First-principles data

OH-terminated amorphous SiO2 (4.1 OH nm⁻²), BCl3 adsorbed, surface cell area 1.45 nm²
functional: r²SCAN+rVV10
remark: one patch of a glass that a learned potential made; the slab has a lower form
shortest distance from the molecule's B to the surface's O: 1.53 angstrom
shortest distance from the molecule's Cl to the surface's H: 2.31 angstrom
maximum fractional increase in the molecule's B-Cl bond length upon adsorption: 9 %
net Bader charge on the adsorbed molecule: 0.01 e